formula & case & functional & remark & ΔE (vs. P3m1 phase) [meV atom⁻¹] \\
\hline
2H-SiC & initialized in the wurtzite phase & r2SCAN+D4 & doubtful: it includes the strain energy of another functional's geometry & 4.18 \\